{"formula": "an adlayer of IrCp on Ir(111)", "case": "1.61 nm² cell", "xc": "rev-vdW-DF2", "remark": "not checked against measurements; a forced packing, past saturation", "mean formation energy per adsorbate (5.6 per nm², against Ir(s), CH4(g) and H2(g)) [eV]": 6.21}
{"formula": "amorphous Ga-Zn oxide (Ga:Zn = 2:1)", "case": "Ga atom (bonded to 4 O; 3.97 Å from the defect) at an O vacancy holding two H (charge 0; as two H on metals; the missing O was bonded to 3 Ga; nearest metals Ga at 1.9 Å, Ga at 2.0 Å, Ga at 2.4 Å, Ga at 3.3 Å and Ga at 3.4 Å)", "xc": "LAK on r²SCAN geometries", "remark": "such values missed their lab check; a learned potential made the glass", "quadrupole coupling C_Q of ⁷¹Ga [MHz]": -24.4}